Simulation summary

crystal; space group; case; theory; remark; result
KLuS2; R-3m; at 1 GPa; PBE; -; hole effective mass mh* harmonically averaged over directions 0.504 m0
In3GaO6; R3; +1.5% biaxial strain in the (0001) plane; PBE+D3; doubtful; hole effective mass mh* harmonically averaged over directions 2.735 m0
orthorhombic PbV2O6; Pnma; +1.2% shear deformation between [001] and [010]; PBEsol; -; "hole effective mass mh* harmonically averaged over directions 1.675 m0; ΔE vs. the undeformed cell 0.251 meV per atom; shearing stress (τ) 0.539 GPa"
orthorhombic RbPbI2Br; Pmmm; -; optB88-vdW; -; hole effective mass mh* harmonically averaged over directions 0.431 m0
tetragonal YLuAl2O6; I-42m; -; PBE; -; hole effective mass mh* harmonically averaged over directions 1.068 m0
Mg4TeSe3; P-43m; -; PBEsol; -; "hole effective mass mh* harmonically averaged over directions 0.461 m0; VRH shear modulus G 14.12 GPa; Hill-averaged Young's modulus 38.31 GPa; elastic stiffness constant C11 55.30 GPa; elastic stiffness constant C12 39.26 GPa"
tetragonal CSiO4; I41md; under uniaxial strain of +2.4% in the [110] direction, other dimensions fixed; r2SCAN; -; "hole effective mass mh* harmonically averaged over directions 2.195 m0; ΔE vs. the undeformed cell 3.004 meV per atom; tension-positive uniaxial stress 4.962 GPa"
Hf2ZrSe6; -; sheet; PBE; -; hole effective mass mh* harmonically averaged over directions 0.153 m0
monoclinic HfTiO4; Pc; -; PBEsol; -; hole effective mass mh* harmonically averaged over directions 1.237 m0
CaCl2-type CaBr2; Pnnm; -; PBE; doubtful; hole effective mass mh* harmonically averaged over directions 0.907 m0
trigonal Y2CdSe4; P3m1; under an applied pressure of 1.5 GPa; revTPSS; -; hole effective mass mh* harmonically averaged over directions 1.711 m0
cubic LiPb2O6I; Fm-3m; -1.5% biaxial strain parallel to (111); PBE; doubtful; hole effective mass mh* harmonically averaged over directions 1.732 m0
orthorhombic Ga4TeSeS2; Fmm2; -; r2SCAN; doubtful: the gap is so narrow that the bands may be inverted; hole effective mass mh* harmonically averaged over directions 0.433 m0
tetragonal TiSiO4; I41md; -; PBE; -; hole effective mass mh* harmonically averaged over directions 1.657 m0
ScPb2TaO6; Pmm2; -; PBEsol; doubtful; hole effective mass mh* harmonically averaged over directions 0.690 m0
Pb2TiSnO6; P4/mmm; -; PBEsol; -; "hole effective mass mh* harmonically averaged over directions 0.493 m0; VRH shear modulus G 90.39 GPa; Hill-averaged Young's modulus 231.5 GPa; elastic stiffness constant C11 299.9 GPa; elastic stiffness constant C12 119.9 GPa"
Y2GaInN4; I-4m2; on the lattice of Y2ScInN4; MS2; doubtful; hole effective mass mh* harmonically averaged over directions 0.626 m0
trigonal ScGaAlN3; P3m1; -; LDA; -; hole effective mass mh* harmonically averaged over directions 0.682 m0
cubic Na2ReCl6; Fm-3m; -; PBEsol; -; "hole effective mass mh* harmonically averaged over directions 1.489 m0; largest on-site spin moment 2.288 Bohr magnetons"
wurtzite BN; -; under uniaxial strain of +2.4% in the [1-100] direction, other dimensions fixed; PBE; -; "hole effective mass mh* harmonically averaged over directions 0.695 m0; ΔE vs. the undeformed cell 9.388 meV per atom; tension-positive uniaxial stress 20.80 GPa"
monoclinic Cu2CaO2; C2/c; lattice fixed to that of Cu2PbO2; PBE; doubtful; hole effective mass mh* harmonically averaged over directions 1.290 m0
monoclinic Sn3GeSi2N8; Pm; -; PBE; doubtful; hole effective mass mh* harmonically averaged over directions 2.449 m0
CsInClBr; P4mm; -; PBEsol; doubtful; hole effective mass mh* harmonically averaged over directions 1.253 m0
orthorhombic GaAl2N3; Immm; -0.8% [100] uniaxial strain; r2SCAN; -; hole effective mass mh* harmonically averaged over directions 0.716 m0